Relaxed structures from a DFT study of interstitial O near the interface of Al2O3 on GaN(0001)

They can include metastable forms and reference structures, such as a clean host or a free molecule. Learned potentials proposed many of the starting structures, and made any amorphous part.

A periodic cell (Al52Ga75H4N75O80), relaxed in r2SCAN:
286
Lattice="11.4785 0 0 -0.4415 11.47 0 -0.3313 -0.3754 23.6772" pbc="T T T"
N 8.703 2.444 0.036
N 2.543 3.997 0.042
N 7.842 5.502 0.002
N 0.8 10.091 0.028
N 0.367 1.656 0.096
N 10.951 4.793 0.083
N 6.965 8.558 0.146
N 6.538 0.173 0.228
N 4.748 6.266 0.163
N 1.698 7.094 0.198
N 3.91 9.372 0.186
N 10.049 7.86 0.255
N 9.158 10.899 0.276
Ga 10.47 2.945 0.599
Ga 5.163 1.488 0.67
Ga 2.158 2.197 0.688
Ga 7.359 3.739 0.654
Ga 4.318 4.467 0.744
Ga 1.266 5.269 0.692
Ga 9.547 6.041 0.717
Ga 2.549 10.633 0.742
Ga 8.297 0.738 0.842
Ga 6.551 6.755 0.769
Ga 3.488 7.582 0.814
Ga 0.346 8.364 0.818
Ga 5.673 9.832 0.827
Ga 10.973 11.339 0.791
Ga 8.686 9.095 0.878
N 10.487 2.882 2.511
N 1.27 5.295 2.635
N 5.186 1.449 2.661
N 2.102 2.214 2.663
N 7.411 3.732 2.662
N 4.307 4.49 2.71
N 9.592 6.053 2.669
N 6.537 6.786 2.729
N 3.443 7.569 2.75
N 2.543 10.631 2.706
N 10.96 11.375 2.733
N 8.287 0.697 2.77
N 0.358 8.332 2.755
N 8.727 9.095 2.801
N 5.654 9.858 2.761
Ga 10.941 4.73 2.9
Ga 3.428 0.95 3.341
Ga 0.335 1.718 3.349
Ga 5.651 3.221 3.329
Ga 6.511 0.192 3.365
Ga 8.762 2.494 3.351
Ga 2.531 3.991 3.351
Ga 7.858 5.498 3.354
Ga 4.766 6.274 3.354
Ga 1.676 7.046 3.381
Ga 10.064 7.808 3.382
Ga 6.962 8.57 3.404
Ga 3.873 9.365 3.369
Ga 0.798 10.116 3.4
Ga 9.182 10.891 3.393
O 10.872 4.122 4.6
N 6.513 0.179 5.315
N 3.423 0.946 5.302
N 0.351 1.651 5.329
N 8.736 2.449 5.329
N 5.655 3.229 5.293
N 2.532 3.996 5.319
N 7.868 5.519 5.311
N 4.764 6.29 5.311
N 1.686 7.05 5.334
N 10.062 7.827 5.335
N 6.97 8.585 5.348
N 3.873 9.365 5.321
N 0.794 10.089 5.345
N 9.185 10.884 5.345
Ga 5.188 1.451 5.948
Ga 4.322 4.495 5.926
N 10.973 4.846 5.861
Ga 8.278 0.672 5.967
Ga 2.093 2.205 5.979
Ga 7.426 3.734 5.958
Ga 6.532 6.792 5.952
Ga 3.448 7.581 5.952
Ga 0.352 8.31 5.994
Ga 8.745 9.105 5.978
Ga 5.638 9.87 5.961
Ga 2.548 10.634 5.975
Ga -0.519 11.358 6.002
Ga 10.489 2.851 6.069
Ga 1.322 5.307 6.097
Ga 9.561 6.102 6.058
N 8.291 0.662 7.923
N 5.179 1.45 7.897
N 2.097 2.2 7.946
N 7.427 3.737 7.913
N 4.32 4.507 7.874
N 6.543 6.809 7.899
N 3.432 7.577 7.905
N 8.769 9.092 7.931
N 5.637 9.878 7.908
N 2.538 10.629 7.926
N -0.069 -0.111 7.961
N 10.515 2.902 8.026
N 9.591 6.05 7.997
N 0.353 8.305 7.952
N 1.26 5.274 8.054
Ga 5.644 3.233 8.509
Ga 4.769 6.299 8.494
Ga 6.983 8.613 8.521
Ga 3.87 9.365 8.544
Ga 6.511 0.198 8.56
Ga 3.427 0.932 8.586
Ga 8.726 2.434 8.583
Ga 2.592 3.966 8.581
Ga 10.908 4.737 8.575
Ga 7.834 5.526 8.592
Ga 1.692 7.073 8.621
Ga 10.072 7.805 8.627
Ga 0.798 10.076 8.622
Ga 9.195 10.879 8.59
Ga 0.363 1.644 8.668
N 5.637 3.254 10.437
N 4.782 6.321 10.419
N 6.489 0.247 10.507
N 3.405 0.925 10.543
N 8.733 2.444 10.517
N 2.612 3.967 10.537
N 7.81 5.531 10.548
N 6.993 8.664 10.455
N 3.858 9.375 10.485
N 9.22 10.888 10.538
N 10.877 4.741 10.566
N 1.703 7.038 10.597
N 10.078 7.764 10.574
N 0.808 10.02 10.588
N 0.357 1.627 10.658
Ga 1.227 5.214 11.008
Ga 10.479 2.926 11.15
Ga 7.391 3.718 11.072
Ga 4.385 4.557 11.083
Ga 6.51 6.87 11.083
Ga 3.497 7.59 11.102
Ga 8.774 9.114 11.111
Ga 5.636 9.922 11.064
Ga 8.276 0.659 11.2
Ga 5.152 1.521 11.172
Ga 2.135 2.207 11.229
Ga 2.544 10.614 11.211
Ga 9.541 6.019 11.283
Ga 0.346 8.246 11.281
Ga -0.507 11.268 11.312
H 8.289 0.576 12.732
O 1.106 5.03 12.844
O 6.584 7.391 12.845
O 4.799 1.938 12.947
O 7.318 3.371 12.894
O 4.785 4.785 12.924
O 3.887 7.511 12.902
O 9.071 8.974 12.94
O 5.341 9.999 12.88
O 1.838 2.453 13.064
O 10.398 3.003 13.093
O 9.035 6.137 13.144
O -0.247 10.708 13.106
O 2.561 10.844 13.097
O 0.228 7.862 13.186
Al 8.142 7.677 13.672
Al 5.605 3.312 13.751
Al 0.511 3.594 13.796
Al 5.298 8.387 13.814
Al 8.734 2.908 13.893
Al 4.032 6.068 13.928
Al 0.843 6.381 13.942
Al 4.173 10.899 13.935
Al 10.571 9.206 14.084
Al 1.136 11.149 14.31
Al 2.838 2.411 14.546
O 8.652 1.338 14.759
O -0.29 5.241 14.831
O 2.429 6.201 14.768
Al 9.341 5.741 14.918
O 6.965 8.627 14.863
O 5.532 0.476 15.014
O 4.115 3.61 14.996
O 4.25 9.426 14.973
O 5.083 6.86 15.074
O 9.651 7.63 15.112
O 0.416 0.796 15.176
O 3.037 0.753 15.23
O 6.643 2.984 15.24
O 8.977 4.022 15.193
O 0.718 9.641 15.242
O 9.444 10.251 15.232
Al 10.144 0.507 15.371
O 1.353 3.16 15.374
Al 7.02 1.181 15.595
O 7.532 5.949 15.656
Al 7.958 9.647 15.952
Al 6.503 7.323 16.132
Al 7.459 4.229 16.292
Al 4.495 0.844 16.499
Al 2.421 6.495 16.515
Al 0.62 1.98 16.638
Al -0.159 5.066 16.63
O 7.248 11.101 16.562
Al 4.346 3.969 16.726
Al 4.07 9.164 16.661
O 10.325 1.442 16.848
O 0.748 6.492 16.916
O 2.586 8.221 16.852
Al 0.982 9.116 16.895
O 9.732 5.83 16.967
Al 9.623 7.617 17.023
O 7.972 8.277 17.09
O 6.137 1.446 17.212
O 3.805 2.374 17.27
O 5.92 4.538 17.367
O 3.229 5.215 17.418
O 5.33 8.067 17.351
O 10.775 8.905 17.438
O -0.024 3.559 17.514
O 3.975 10.758 17.459
O 8.498 3.828 17.778
Al 9.555 2.468 18.026
Al 7.138 0.376 18.081
O 1.506 1.408 18.125
O 1.56 9.867 18.476
Al 9.055 5.369 18.695
O 8.485 1.2 18.756
Al 3.283 2.324 18.955
O 9.699 7.231 19.006
Al 5.071 7.689 19.064
Al 10.27 9.31 19.118
Al 1.532 -0.013 19.209
Al 5.881 4.653 19.194
O 8.677 10.129 19.333
O 5.904 10.8 19.253
O -0.629 11.026 19.306
Al 0.304 3.469 19.382
O 2.124 3.683 19.351
Al 2.93 5.323 19.368
O 4.643 6.027 19.417
O 3.746 8.822 19.425
Al 4.09 10.661 19.357
O 10.556 2.199 19.502
O 10.695 4.96 19.468
O 1.677 6.648 19.459
O 3.393 0.608 19.592
O 4.78 3.295 19.649
Al 1.946 8.453 19.648
Al 9.857 0.501 19.662
O 7.524 5.229 19.693
Al -0.19 6.675 19.805
O 6.497 8.101 19.937
Al 7.113 9.693 19.86
O 0.119 8.51 20.074
O 1.58 -0.268 21.137
O 6.699 2.082 21.277
O 0.53 3.622 21.3
O 3.042 5.141 21.294
O 3.979 10.629 21.323
O 9.305 0.631 21.387
O 3.405 2.284 21.534
Al 5.223 2.945 21.531
O 8.943 3.861 21.549
O 5.794 4.774 21.509
O 10.786 6.336 21.544
O 2.042 8.66 21.468
Al 7.59 5.142 21.628
O 7.244 9.763 21.631
Al 3.169 0.461 21.676
O 8.022 6.93 21.713
O 4.828 7.647 21.742
O 10.026 9.288 21.714
Al 8.311 2.129 21.836
Al 2.235 3.639 21.834
Al 0.478 9.602 21.759
Al 10.594 4.532 21.864
Al 6.63 8.076 21.885
Al 4.473 5.901 21.977
Al 3.667 9.011 22.01
Al 9.63 7.55 22.109
Al 8.761 10.493 22.137
H 0.086 1.198 22.756
H 6.24 -0.231 22.884
H 1.379 6.795 22.858
N 3.098 0.516 23.648
N 5.263 2.867 23.635

A periodic cell (Al52Ga75H4N75O80, charge +1, net moment 1 μB), relaxed in r2SCAN:
286
Lattice="11.4785 0 0 -0.4415 11.47 0 -0.3313 -0.3754 23.6772" pbc="T T T"
N 7.822 5.51 -0.001
N 0.788 10.097 0.028
N 8.724 2.466 0.084
N 2.527 4.006 0.06
N 10.938 4.803 0.118
N 6.952 8.568 0.14
N 6.532 0.183 0.224
N 0.34 1.687 0.165
N 4.731 6.273 0.156
N 1.678 7.082 0.225
N 3.898 9.374 0.182
N 10.035 7.873 0.251
N 9.148 10.909 0.273
Ga 7.345 3.749 0.649
Ga 5.154 1.494 0.662
Ga 2.158 2.2 0.689
Ga 10.466 2.991 0.701
Ga 4.311 4.475 0.736
Ga 1.245 5.26 0.737
Ga 9.523 6.058 0.703
Ga 2.539 10.636 0.733
Ga 8.29 0.746 0.838
Ga 6.53 6.768 0.752
Ga 3.473 7.586 0.806
Ga 0.332 8.368 0.811
Ga 5.659 9.841 0.814
Ga 10.961 11.341 0.784
Ga 8.669 9.108 0.864
N 9.538 6.088 2.643
N 5.182 1.452 2.657
N 2.111 2.207 2.668
N 10.504 2.967 2.681
N 7.4 3.743 2.663
N 4.305 4.496 2.705
N 1.234 5.268 2.706
N 6.502 6.808 2.715
N 3.416 7.57 2.749
N 2.533 10.628 2.702
N 10.951 11.38 2.73
N 8.285 0.716 2.77
N 0.342 8.329 2.756
N 8.705 9.12 2.79
N 5.638 9.87 2.753
Ga 10.89 4.805 2.998
Ga 3.435 0.938 3.336
Ga 5.644 3.221 3.32
Ga 7.807 5.521 3.326
Ga 4.743 6.282 3.344
Ga 6.505 0.197 3.356
Ga 0.362 1.696 3.351
Ga 8.73 2.504 3.36
Ga 2.553 3.973 3.351
Ga 1.658 7.045 3.385
Ga 10.037 7.837 3.356
Ga 6.942 8.585 3.39
Ga 3.861 9.365 3.359
Ga 0.793 10.112 3.391
Ga 9.173 10.906 3.384
O 10.526 5.147 4.875
N 6.522 0.183 5.309
N 3.442 0.921 5.299
N 0.395 1.608 5.314
N 8.768 2.479 5.326
N 5.689 3.212 5.285
N 2.626 3.944 5.316
N 7.767 5.546 5.291
N 4.728 6.291 5.304
N 1.657 7.019 5.342
N 10.032 7.889 5.319
N 6.955 8.601 5.339
N 3.867 9.356 5.314
N 0.801 10.063 5.338
N 9.186 10.913 5.338
N -0.172 4.402 5.688
Ga 5.198 1.445 5.949
Ga 4.383 4.481 5.928
Ga 6.465 6.826 5.95
Ga 8.274 0.684 5.965
Ga 2.134 2.175 5.986
Ga 7.434 3.744 5.959
Ga 9.377 6.25 6.002
Ga 3.43 7.585 5.954
Ga 0.34 8.297 5.996
Ga 8.715 9.156 5.975
Ga 5.626 9.879 5.957
Ga 2.551 10.621 5.976
Ga -0.505 11.32 5.999
Ga 10.51 2.704 6.096
Ga 1.485 5.273 6.108
N 8.299 0.661 7.916
N 5.187 1.445 7.895
N 2.109 2.188 7.946
N 7.439 3.731 7.905
N 4.338 4.502 7.873
N 9.623 6.009 7.883
N 6.55 6.809 7.892
N 3.435 7.569 7.902
N 0.358 8.293 7.945
N 8.771 9.085 7.922
N 5.638 9.876 7.902
N 2.54 10.619 7.924
N -0.061 -0.119 7.955
N 10.528 2.889 8.015
N 1.28 5.255 8.034
Ga 5.655 3.224 8.514
Ga 4.777 6.294 8.501
Ga 6.982 8.614 8.523
Ga 3.874 9.359 8.548
Ga 6.518 0.193 8.562
Ga 3.439 0.917 8.594
Ga 8.73 2.429 8.588
Ga 2.618 3.945 8.593
Ga 10.931 4.723 8.563
Ga 7.844 5.516 8.572
Ga 1.699 7.066 8.622
Ga 10.079 7.789 8.6
Ga 0.804 10.066 8.627
Ga 9.203 10.873 8.592
Ga 0.383 1.627 8.681
N 5.648 3.25 10.433
N 4.791 6.315 10.418
N 6.998 8.66 10.449
N 6.498 0.241 10.503
N 3.413 0.916 10.545
N 8.744 2.439 10.512
N 2.622 3.96 10.537
N 10.886 4.736 10.537
N 7.828 5.529 10.521
N 10.079 7.745 10.542
N 3.863 9.368 10.484
N 9.227 10.881 10.532
N 1.709 7.028 10.586
N 0.811 10.01 10.586
N 0.366 1.622 10.658
Ga 1.236 5.207 11.009
Ga 7.402 3.716 11.069
Ga 4.397 4.552 11.088
Ga 6.521 6.865 11.08
Ga 3.504 7.584 11.104
Ga 8.78 9.104 11.1
Ga 5.642 9.917 11.067
Ga 8.284 0.651 11.201
Ga 5.163 1.515 11.174
Ga 2.146 2.199 11.242
Ga 10.488 2.92 11.152
Ga 2.549 10.605 11.219
Ga 9.548 6.012 11.283
Ga 0.347 8.234 11.274
Ga -0.502 11.26 11.317
H 8.302 0.569 12.732
O 1.095 5.031 12.836
O 6.596 7.384 12.838
O 4.808 1.939 12.938
O 7.324 3.375 12.886
O 4.792 4.784 12.92
O 3.893 7.505 12.898
O 9.085 8.962 12.924
O 5.345 9.994 12.878
O 1.838 2.459 13.068
O 10.397 3.009 13.083
O 9.044 6.129 13.133
O -0.241 10.709 13.104
O 2.564 10.84 13.097
O 0.229 7.857 13.171
Al 8.152 7.674 13.672
Al 5.607 3.31 13.75
Al 0.505 3.599 13.802
Al 5.306 8.381 13.815
Al 8.733 2.908 13.894
Al 4.036 6.063 13.928
Al 0.842 6.381 13.943
Al 4.177 10.893 13.936
Al 10.575 9.207 14.083
Al 1.138 11.149 14.318
Al 2.829 2.414 14.558
O 8.652 1.335 14.752
O -0.287 5.235 14.827
O 2.431 6.197 14.761
Al 9.344 5.736 14.917
O 6.969 8.625 14.855
O 5.53 0.477 15.01
O 4.114 3.611 14.992
O 4.256 9.422 14.972
O 5.088 6.858 15.069
O 9.65 7.626 15.101
O 0.414 0.793 15.18
O 3.034 0.752 15.228
O 6.648 2.984 15.231
O 8.982 4.018 15.194
O 0.713 9.632 15.236
O 9.441 10.248 15.222
Al 10.141 0.505 15.375
O 1.347 3.162 15.377
Al 7.02 1.179 15.592
O 7.535 5.948 15.648
Al 7.956 9.648 15.948
Al 6.505 7.322 16.132
Al 7.459 4.23 16.29
Al 4.495 0.845 16.498
Al 2.422 6.499 16.509
Al 0.614 1.982 16.643
Al -0.156 5.07 16.631
O 7.25 11.103 16.561
Al 4.343 3.972 16.723
Al 4.071 9.166 16.661
O 10.319 1.445 16.849
O 2.589 8.223 16.849
O 0.745 6.508 16.894
Al 0.977 9.104 16.892
O 9.734 5.832 16.965
Al 9.62 7.616 17.02
O 7.969 8.276 17.085
O 6.137 1.45 17.206
O 3.803 2.377 17.265
O 5.917 4.541 17.362
O 3.221 5.216 17.416
O 5.329 8.065 17.35
O 10.767 8.907 17.435
O -0.023 3.564 17.518
O 3.971 10.76 17.458
O 8.494 3.832 17.777
Al 9.55 2.471 18.029
Al 7.136 0.381 18.08
O 1.509 1.411 18.125
O 1.552 9.865 18.474
Al 9.052 5.371 18.696
O 8.481 1.203 18.761
Al 3.271 2.323 18.947
O 9.69 7.229 19.008
Al 5.064 7.689 19.062
Al 10.264 9.318 19.112
Al 1.526 -0.013 19.206
Al 5.875 4.65 19.189
O 8.673 10.135 19.345
O 5.898 10.806 19.252
O -0.636 11.033 19.303
Al 0.296 3.475 19.389
O 2.119 3.684 19.359
Al 2.918 5.327 19.367
O 4.635 6.025 19.42
O 3.74 8.823 19.429
Al 4.085 10.664 19.355
O 10.552 2.205 19.506
O 10.691 4.964 19.473
O 1.664 6.651 19.454
O 3.387 0.612 19.598
Al 1.937 8.455 19.647
Al 9.853 0.51 19.67
O 4.783 3.284 19.652
O 7.518 5.223 19.697
Al -0.199 6.677 19.812
O 6.491 8.105 19.935
Al 7.106 9.698 19.857
O 0.108 8.515 20.076
O 1.572 -0.266 21.137
O 6.712 2.094 21.323
O 0.521 3.623 21.318
O 3.027 5.148 21.297
O 3.974 10.633 21.326
O 9.311 0.645 21.402
O 3.401 2.292 21.549
Al 5.221 2.948 21.527
O 5.784 4.776 21.512
O 2.03 8.66 21.469
O 8.945 3.872 21.572
Al 7.579 5.144 21.62
O 10.782 6.338 21.557
O 7.234 9.77 21.63
Al 3.162 0.466 21.666
O 8.014 6.933 21.713
O 4.821 7.651 21.741
O 10.019 9.294 21.719
Al 2.228 3.645 21.841
Al 0.468 9.605 21.752
Al 8.329 2.143 21.867
Al 10.593 4.536 21.887
Al 6.621 8.081 21.875
Al 4.463 5.906 21.966
Al 3.658 9.013 22.001
Al 9.621 7.557 22.101
Al 8.753 10.498 22.13
H 0.008 1.275 22.821
H 6.236 -0.222 22.879
H 1.352 6.752 22.883
N 3.088 0.519 23.648
N 5.254 2.872 23.643

A periodic cell (Al52Ga75H4N75O80, charge +1, net moment 1 μB), relaxed in r2SCAN:
286
Lattice="11.4785 0 0 -0.4415 11.47 0 -0.3313 -0.3754 23.6772" pbc="T T T"
N 7.874 5.497 0.03
N 0.8 10.099 0.024
N 8.747 2.462 0.102
N 2.537 4.003 0.066
N 10.954 4.786 0.101
N 4.777 6.256 0.126
N 6.973 8.559 0.139
N 3.924 9.392 0.15
N 6.551 0.186 0.218
N 0.344 1.692 0.189
N 1.699 7.069 0.24
N 10.045 7.834 0.279
N 9.164 10.893 0.279
Ga 5.167 1.49 0.662
Ga 2.167 2.197 0.693
Ga 7.361 3.74 0.661
Ga 4.322 4.473 0.73
Ga 6.574 6.752 0.748
Ga 3.536 7.591 0.728
Ga 2.554 10.631 0.723
Ga 8.31 0.738 0.838
Ga 10.479 3.011 0.754
Ga 1.225 5.229 0.751
Ga 9.585 6.004 0.788
Ga 0.336 8.373 0.788
Ga 5.686 9.843 0.798
Ga 10.972 11.343 0.79
Ga 8.69 9.089 0.873
N 5.188 1.448 2.659
N 2.117 2.209 2.674
N 10.508 2.974 2.713
N 7.398 3.732 2.669
N 4.308 4.499 2.706
N 1.228 5.258 2.709
N 6.56 6.791 2.713
N 3.525 7.59 2.653
N 0.354 8.335 2.739
N 5.672 9.873 2.739
N 2.544 10.621 2.7
N 10.964 11.373 2.741
N 8.299 0.697 2.767
N 9.628 6.016 2.75
N 8.735 9.096 2.8
Ga 1.74 7.062 3.106
Ga 3.437 0.938 3.331
Ga 0.357 1.7 3.349
Ga 5.641 3.221 3.324
Ga 2.552 3.986 3.346
Ga 7.854 5.497 3.349
Ga 4.797 6.278 3.322
Ga 3.898 9.376 3.332
Ga 6.519 0.198 3.353
Ga 8.728 2.487 3.356
Ga 10.945 4.746 3.376
Ga 10.059 7.803 3.379
Ga 6.963 8.575 3.384
Ga 0.803 10.107 3.389
Ga 9.184 10.889 3.39
N 2.139 7.171 4.979
N 6.524 0.205 5.306
N 3.419 0.923 5.297
N 0.345 1.693 5.317
N 8.711 2.455 5.316
N 5.626 3.227 5.29
N 2.528 3.99 5.324
N 10.886 4.685 5.339
N 7.868 5.499 5.306
N 4.842 6.269 5.287
N 9.979 7.817 5.339
N 6.94 8.593 5.334
N 3.916 9.418 5.295
N 9.181 10.884 5.346
N 0.777 10.087 5.35
O 1.099 6.871 5.789
Ga 5.181 1.45 5.947
Ga 4.316 4.508 5.933
Ga 11.379 -0.063 6
Ga 8.28 0.682 5.966
Ga 2.111 2.168 5.98
Ga 10.454 2.91 5.987
Ga 7.392 3.731 5.952
Ga 9.604 6.009 5.981
Ga 6.587 6.785 5.951
Ga 3.698 7.644 5.977
Ga 8.681 9.113 5.978
Ga 5.661 9.915 5.96
Ga 2.548 10.618 5.983
Ga 1.101 4.959 6.139
Ga 0.082 8.496 6.134
N 8.281 0.661 7.918
N 5.164 1.446 7.894
N 2.089 2.188 7.94
N 10.5 2.938 7.949
N 7.405 3.734 7.902
N 4.3 4.507 7.874
N 9.601 6.015 7.931
N 6.535 6.811 7.895
N 3.417 7.567 7.876
N 8.745 9.09 7.929
N 5.618 9.88 7.905
N 2.519 10.619 7.927
N -0.085 -0.096 7.954
N 1.191 5.199 8.037
N 0.295 8.342 8.016
Ga 5.628 3.227 8.51
Ga 4.765 6.288 8.502
Ga 1.651 7.045 8.545
Ga 6.96 8.616 8.53
Ga 6.5 0.201 8.566
Ga 3.419 0.922 8.595
Ga 0.338 1.666 8.649
Ga 8.718 2.439 8.558
Ga 2.585 3.946 8.594
Ga 10.857 4.724 8.639
Ga 7.828 5.519 8.572
Ga 10.016 7.779 8.642
Ga 3.852 9.365 8.555
Ga 9.181 10.877 8.594
Ga 0.782 10.107 8.665
N 5.624 3.251 10.432
N 4.77 6.318 10.415
N 6.475 0.245 10.507
N 3.391 0.92 10.545
N 8.73 2.444 10.491
N 2.6 3.965 10.535
N 7.802 5.529 10.529
N 1.684 7.025 10.536
N 6.976 8.664 10.455
N 3.841 9.368 10.485
N 9.208 10.883 10.536
N 0.339 1.633 10.639
N 10.856 4.736 10.59
N 10.047 7.746 10.574
N 0.794 10.022 10.607
Ga 1.216 5.213 11.012
Ga 7.383 3.713 11.061
Ga 4.377 4.553 11.088
Ga 6.499 6.867 11.085
Ga 3.473 7.58 11.093
Ga 8.755 9.112 11.119
Ga 5.62 9.919 11.072
Ga 8.266 0.662 11.192
Ga 5.139 1.519 11.178
Ga 2.118 2.203 11.23
Ga 10.462 2.915 11.17
Ga 2.534 10.609 11.228
Ga 9.516 6.013 11.309
Ga 0.33 8.231 11.262
Ga -0.524 11.271 11.323
H 8.293 0.594 12.724
O 1.105 5.036 12.842
O 6.576 7.391 12.842
O 4.783 1.946 12.946
O 7.314 3.368 12.88
O 4.782 4.787 12.918
O 3.87 7.503 12.89
O 9.063 8.968 12.94
O 5.322 9.998 12.882
O 1.825 2.454 13.06
O 10.389 3.003 13.095
O -0.261 10.716 13.11
O 2.55 10.841 13.101
O 9.018 6.131 13.151
O 0.223 7.855 13.163
Al 8.131 7.676 13.682
Al 5.601 3.313 13.752
Al 0.502 3.601 13.804
Al 5.285 8.385 13.816
Al 8.719 2.907 13.901
Al 4.023 6.064 13.927
Al 0.838 6.385 13.946
Al 4.159 10.9 13.948
Al 10.563 9.205 14.087
Al 1.127 11.148 14.317
Al 2.835 2.41 14.542
O 8.649 1.332 14.754
O -0.292 5.236 14.827
O 2.425 6.201 14.769
Al 9.336 5.74 14.928
O 6.958 8.627 14.863
O 5.532 0.477 15.012
O 4.113 3.615 14.993
O 4.241 9.424 14.977
O 5.077 6.862 15.066
O 9.65 7.629 15.108
O 0.414 0.791 15.184
O 3.041 0.75 15.222
O 6.648 2.984 15.23
O 8.975 4.021 15.196
O 0.71 9.629 15.234
O 9.438 10.248 15.231
Al 10.14 0.505 15.377
O 1.353 3.158 15.371
Al 7.021 1.177 15.596
O 7.527 5.949 15.654
Al 7.953 9.647 15.954
Al 6.496 7.322 16.134
Al 7.458 4.228 16.296
Al 4.498 0.848 16.501
Al 2.419 6.5 16.516
Al 0.617 1.981 16.641
Al -0.158 5.067 16.631
O 7.249 11.103 16.566
Al 4.344 3.975 16.725
Al 4.067 9.165 16.667
O 10.319 1.446 16.849
O 0.743 6.5 16.904
O 2.584 8.223 16.857
Al 0.976 9.111 16.893
O 9.73 5.83 16.962
Al 9.62 7.617 17.027
O 7.968 8.275 17.09
O 6.142 1.451 17.21
O 3.808 2.379 17.269
O 5.919 4.538 17.369
O 3.232 5.225 17.422
O 5.322 8.059 17.354
O 10.769 8.909 17.437
O -0.019 3.561 17.515
O 3.975 10.761 17.46
O 8.498 3.827 17.779
Al 9.554 2.467 18.034
Al 7.142 0.383 18.084
O 1.507 1.408 18.121
O 1.558 9.868 18.474
Al 9.061 5.367 18.697
O 8.488 1.199 18.769
Al 3.291 2.327 18.956
O 9.7 7.226 19.006
Al 5.073 7.685 19.069
Al 10.271 9.315 19.116
Al 1.532 -0.009 19.206
Al 5.893 4.641 19.198
O 5.905 10.803 19.251
O -0.628 11.029 19.311
Al 0.309 3.469 19.385
O 2.133 3.684 19.35
Al 2.924 5.328 19.369
O 4.648 6.019 19.439
O 3.75 8.823 19.436
O 8.683 10.132 19.354
Al 4.091 10.669 19.354
O 10.561 2.202 19.507
O 10.702 4.96 19.468
O 1.674 6.651 19.456
O 3.39 0.616 19.594
Al 1.943 8.455 19.643
Al 9.861 0.508 19.678
O 4.806 3.272 19.66
O 7.535 5.22 19.7
Al -0.192 6.674 19.813
O 6.506 8.101 19.932
Al 7.113 9.697 19.86
O 0.115 8.513 20.077
O 1.581 -0.268 21.138
O 6.73 2.07 21.341
O 0.539 3.617 21.311
O 3.041 5.141 21.295
O 3.986 10.644 21.313
O 9.329 0.633 21.414
Al 5.243 2.933 21.537
O 5.817 4.759 21.513
O 2.041 8.661 21.465
O 3.413 2.29 21.551
O 8.959 3.855 21.568
Al 7.608 5.131 21.634
O 10.794 6.327 21.558
O 7.242 9.765 21.632
Al 3.168 0.467 21.668
O 8.023 6.92 21.719
O 4.837 7.648 21.732
O 10.027 9.267 21.737
Al 0.477 9.601 21.748
Al 2.24 3.643 21.849
Al 8.348 2.132 21.886
Al 10.605 4.521 21.885
Al 4.493 5.894 21.937
Al 6.638 8.074 21.875
Al 3.676 9.02 21.971
Al 9.629 7.529 22.127
Al 8.766 10.482 22.135
H -0.006 1.293 22.845
H 6.254 -0.208 22.873
H 1.347 6.716 22.895
N 3.098 0.518 23.649
N 5.268 2.868 23.646
